DFT-PBE gives the (100) surface of Sc2InN3 (space group C2/m, #12) (6.8 Å thick) an ionization energy of 3.9 eV.
HSE06@PBE gives a two-dimensional (2D) nanosheet of Sb2Se3 (space group Pnma, #62) (2L) a calculated E_gap of 1.2 eV. When bulk Sb2Se3 (orthorhombic, Pnma) is measured, the band gap is 1.2 eV (0 K, approximate).
DFT-PBEsol gives the (110) surface of tetrataenite (NiFe) (8.7 Å thick) a net spin moment of 1.7 μB/atom.
PW91 predicts that a neutral vacant antimony site (Va_Sb) (site 1 of 6) in InGa4AlSb6 (space group P3m1, #156) (36-atom supercell) (remark: doubtful) has a total spin magnetic moment of the cell of 0.079 μB and a largest single-site spin moment (m_max) of 0.005 μB.
DFT-PBEsol predicts that P substituting for Ge in Pb2CGe (space group P-4m2) (12.5% P) has a lattice parameter a of 4.049 angstrom, a c of 5.997 angstrom, a doped-site bond distance d_avg, averaged over the 4 nearest neighbours of 2.656 angstrom and a volume change per atom of -0.572 %.
r2SCAN+rVV10 predicts that Ta2MoWSe8 (space group Imm2, #44) (remark: doubtful: it includes the strain energy of another functional's geometry) has a formation energy per atom of -0.8 eV per atom.
DFT-r2SCAN predicts that phosphorus incorporated on the oxygen sublattice (P_O) (site 4 of 4) in Mg7ZnO8 (space group P2/m, #10) (substituted fraction x = 1/16) (remark: doubtful) has a ΔE_sub of 10.1 eV.
DFT-r2SCAN predicts that a neutral vacant antimony site (Va_Sb) (site 1 of 4) in GaAl2Sb3 (space group Cm, #8) (36-atom cell, μ_i = μ_i(pure element)) (remark: doubtful: it includes the strain energy of another functional's geometry) has a defect formation energy of 3.4 eV.